Calculated properties

Q: What does PBEsol give for a 2D form of ReWS3Se (remark: doubtful)?
A: The workfunction is 4.53 eV.

Task: estimate the PBEsol result for the GdP5 (001) surface (P21/m) (slab thickness = 5.2 Å) (remark: doubtful: the cells may differ in a second way, such as a distortion that only some of them made, so their differences needn't come from the stated change).
Answer: workfunction 4.81 eV

Q: What does LDA give for the PdTa (110) surface (P4/mmm) (slab thickness = 7.9 Å)?
A: The workfunction is 4.64 eV.

Task: estimate the PBEsol result for the (110) surface of Fe4Rh5Zn (P4/mmm) (6.3 Å film).
Answer: workfunction 4.97 eV

Task: estimate the HISS result for a film, in (110) orientation, of Al4CoIr5 (around 8 angstroms thick, outermost cobalt swapped out for copper) (remark: doubtful).
Answer: workfunction 5.05 eV

Task: estimate the PBEsol result for a (100) film of SrIrNiSb2 (about 11 Å thick (on the ordered crystal's own axes), with Ru for the outermost Ir).
Answer: workfunction 3.89 eV

Q: What does EV93 give for a film, in (010) orientation, of Cr2W3V3 (~8 Å thick ({110} of the parent tetragonal lattice), outermost V replaced by Mo)?
A: The workfunction is 4.24 eV.

Task: estimate the r2SCAN result for the (010) surface of PtSeTe (P21/m) (3.9 Å film).
Answer: workfunction 4.34 eV

Q: What does HSE06 give for the MoTaHf2Si2 (110) surface (Pmc21) (slab thickness = 9.7 Å)?
A: The workfunction is 3.14 eV.

Q: What does HSE06 give for a film, in (101) orientation, of Ru3TaGe2 (thickness: approx. 11 Å, indexing: ordered cell, substitution: Ni for outermost Ru)?
A: The workfunction is 4.90 eV.

Q: What does TM give for the GaRu2W (110) surface (P4/mmm) (slab thickness = 4.2 Å)?
A: The workfunction is 4.91 eV.

Task: estimate the HISS result for a film, in (110) orientation, of Rh4RuHf5 (around 9 angstroms thick, outermost rhodium swapped out for cobalt).
Answer: workfunction 4.12 eV

Q: What does r2SCAN give for a neutral titanium vacancy defect in a sheet of Ti3ZrTe8 (supercell size: 36 atoms) (remark: doubtful)?
A: The workfunction is 5.42 eV.

Task: estimate the PBEsol result for the (010) surface of Mg2La3Pt2AuIn (Amm2) (6.6 Å film).
Answer: workfunction 2.87 eV

Task: estimate the PBEsol+D3(BJ)+SOC result for the GaPd2Sc2 (100) surface (Immm) (slab thickness = 8.5 Å).
Answer: workfunction 4.16 eV

Task: estimate the vdW-DF-cx result for a film, in (11-20) orientation, of CuAuBa2 (around 9 angstroms thick, outermost gold swapped out for lithium).
Answer: workfunction 1.55 eV